{"formula": "low-density a-InGaZnO4 model with ρ = 4.75 g·cm⁻³", "case": "O atom (bonded to 2 In and 1 Ga; 3.06 Å from the defect) at interstitial H (charge -1; as a hydroxyl; nearest metals Zn at 2.4 Å, In at 2.5 Å, Zn at 2.5 Å, Zn at 2.9 Å and Ga at 3.1 Å)", "xc": "LAK on r2SCAN geometries", "remark": "such values missed their lab check; a learned potential made the glass; metals trap two of the electrons, and in HSE06 such forms are almost never as stable as charge +1", "C_Q(¹⁷O) [MHz]": 4.62}